Computed values

At the r2SCAN+rVV10 level, bis(acetylacetonato)dicarbonylruthenium adsorbed on β-Si3N4(0001) with 6.0 OH/nm² and 6.0 NH/nm² (1.50 nm² cell) (remark: not checked against measurements; the slab has a lower form) shows an energy change on adsorption of the intact molecule (negative if bound) of -0.91 eV.
At the ωB97M-V//r2SCAN+rVV10 level, tris(tert-butoxy)(hydroxy)silane adsorbed on methylated amorphous SiO2 (a model of SiOCH), with 2.8 Si-CH3 and 1.4 OH per nm² (1.45 nm² cell) (remark: not checked against measurements; one patch of a glass that a learned potential made; the slab may have a lower form) shows an energy change on adsorption of the intact molecule (negative if bound) of -1.14 eV.
At the optB88-vdW//r2SCAN+rVV10 level, tricarbonyl(1,3-cyclohexadiene)ruthenium adsorbed on a full inhibitor layer of bis(dimethylamino)dimethylsilane (bound by SiMe2(NMe2)2 → SiC6H17N2* + ½ H2; 1.9 per nm²), less one molecule per cell, on bare Ru(0001) (1.57 nm² cell) (remark: not checked against measurements) shows an energy change on adsorption of the intact molecule (negative if bound) of -3.03 eV.
At the rev-vdW-DF2//r2SCAN+rVV10 level, bis(cyclopentadienyl)dihydridomolybdenum adsorbed on a full inhibitor layer of acetic acid (bound by AcOH → C2H3O2* + ½ H2; 7.4 per nm²) on bare W(110) (1.48 nm² cell) (remark: not checked against measurements) shows an energy change on adsorption of the intact molecule (negative if bound) of -0.43 eV.
At the optB88-vdW//r2SCAN+rVV10 level, WCl5 adsorbed on bare TiN(100) (1.16 nm² cell) (remark: not checked against measurements) shows an energy change on adsorption of the intact molecule (negative if bound) of -5.33 eV.
At the rev-vdW-DF2//r2SCAN+rVV10 level, tricarbonyl(cycloheptatriene)molybdenum adsorbed on a full inhibitor layer of ethanol (bound by EtOH + OH* → C2H5O* + H2O; 5.4 per nm²), less one molecule per cell, on amorphous Al2O3 with 7.2 OH per nm² (1.11 nm² cell) (remark: not checked against measurements; one patch of a glass that a learned potential made; the slab has a lower form) shows an energy change on adsorption of the intact molecule (negative if bound) of -0.84 eV.